First-principles data

crystal  symmetry  system  method  remark  work function [eV]
SrPtZn  #62  (010) slab, 8.9 Å film  HSE03+SOC  -  3.1
MgSc5Ni4  #123  (110) slab, 6.7 Å film  HISS  -  3.5
NbSe5  #63  freestanding sheet, 1 layer  HSE06+D3(BJ)  doubtful  4.3
V2GaC  #194  (10-10) slab, 7.5 Å film  DFT-HSE06  -  3.9
Ni5GeAs2  #71  (001) slab, 16.8 Å film  DFT-PBEsol  -  4.9
Hf2CrN3  #71  (001) slab, 4.6 Å film  DFT-HSE06  -  3.5
Sc3Cu4Si2  P-62m  (10-10) surface, 16.4 Å film  vdW-DF2  -  3.8
NbCoP  Pnma  (010) surface, 5.4 Å film  DFT-HSE06  -  4.4
ZrTiN  Pmn21  (100) surface, 4.7 Å film  DFT-PBEsol  -  3.4
CaNi2Cu4  I4/mmm  (101) surface, 7.6 Å film  r2SCAN+rVV10  -  4.6
Zr2Pt2Ga  C2/c  (010) surface, 8.4 Å film  DFT-HSE06  -  3.7
La6RhCo2  P-31m  (11-20) surface, 13.9 Å film  DFT-HSE06  -  2.6
Ru5Pt4  #139  (100) slab, 8.1 Å film  HISS  -  4.7
Sc2Rh4ZnSn  #166  (10-10) slab, 6.4 Å film  DFT-r2SCAN  -  3.9
LaScAgGa  #216  (110) slab, 7.6 Å film  DFT-HSE06  -  3.4
Sc3Te4  C2/m  (001) surface, 12.6 Å film  r2SCAN+D3(BJ)-ATM  -  4.6